Simulation summary

As hopping between interstitial positions in bixbyite Y₂O₃ (path: the lowest for long-range travel, charge +3) was studied in hybrid DFT (HSE06) (remark: not checked against measurements), where its ΔP_min, lowest principal value of the transition-state elastic dipole tensor less the orientational average of the ground-state one (P > 0 for expansion) equals -1.0 eV, its middle eigenvalue of ΔP = P_saddle − ⟨P_ground state⟩, with ⟨ ⟩ the average over orientations (positive for lattice expansion) equals 5.1 eV and its largest eigenvalue of ΔP_ij = P_ij(saddle) − ⟨P_ij(ground state)⟩ averaged over orientations (positive for lattice expansion) equals 13.8 eV.
Zr migration by the vacancy mechanism in BN (F-43m) (path: the lowest for long-range travel, on B's site, paired with a vacancy of B, charge -2) was studied in DFT (r2SCAN) (remark: not checked against measurements), where its ΔP_min, lowest principal value of the transition-state elastic dipole tensor less the orientational average of the ground-state one (P > 0 for expansion) equals -22.2 eV, its middle eigenvalue of ΔP = P_saddle − ⟨P_ground state⟩, with ⟨ ⟩ the average over orientations (positive for lattice expansion) equals 6.2 eV and its largest eigenvalue of ΔP_ij = P_ij(saddle) − ⟨P_ij(ground state)⟩ averaged over orientations (positive for lattice expansion) equals 25.9 eV.
Pd hopping between interstitial positions in GaAs (path: the lowest for long-range travel, charge 0) was studied in DFT-PBEsol (remark: a rival form or path lies close; an unconfirmed saddle; the same calculation in r2SCAN missed its lab check), where its ΔP_min, lowest principal value of the transition-state elastic dipole tensor less the orientational average of the ground-state one (P > 0 for expansion) equals -2.7 eV, its middle eigenvalue of ΔP = P_saddle − ⟨P_ground state⟩, with ⟨ ⟩ the average over orientations (positive for lattice expansion) equals -1.9 eV and its largest eigenvalue of ΔP_ij = P_ij(saddle) − ⟨P_ij(ground state)⟩ averaged over orientations (positive for lattice expansion) equals -1.3 eV.